First-principles data

Crystal, Symmetry, System, Functional, Remark, Result
Cd2Mg2S2TeSe, "Pm, monoclinic", -, PET-MAD-S 1.6+D3(BJ) (machine-learned potential), -, volume 26.7 Å^3/atom
Cd2NF, "R-3m, rhombohedral", "(11-20) facet, 5.2 Å film", PBEsol, -, surface formation energy 1.07 J m-2
Ga2BiYO6, "R3, rhombohedral", "neutral O self-interstitial, 30-atom cell", HSE06@PBE, -, calculated largest spacing between adjacent energy levels near the Fermi level 4.270 eV; calculated HOMO-LUMO energy gap ΔEHL 4.270 eV
Al2Ge2O7, C2/c, -, PBE, -, calculated minimum direct band gap 3.613 eV
CuNiSe2S2, "P2/m, monoclinic", -, SevenNet-l3i5 (machine-learned potential), -, volume 17.5 Å^3/atom
Ni2GeSi, Pmc21, -, PET-OMat-S (machine-learned potential), -, lowest optical-branch frequency at the BZ center (negative for an imaginary mode) 121.3 cm⁻¹
Al2KRbF8, "Cmmm, orthorhombic", -, PBEsol, doubtful: the cell and its end members may not have kept one structure, mixing energy relative to KAlF4 and RbAlF4 in the P4/mbm structure 1.085 meV/atom
SnTiSe2S2, -, 2D slab, PBE, -, ΔHf -0.71 eV/atom
zinc silicon phosphide, "P3m1, trigonal", "(11-20) facet, 7.5 Å film", PBEsol, -, surface formation energy 0.60 J m-2
rhombohedral bismuth, "R-3m, rhombohedral", -, PBEsol, doubtful, density of states within about 0.2 eV of the Fermi energy 0.049 states/eV per atom
Ga2Al2PAs3, Amm2, -, GW (G₀W₀@PBE), -, calculated bandgap energy 1.81 eV
ordered AlTe0.5Se0.5, -, 2D slab, r²SCAN, doubtful, electron affinity 3.58 eV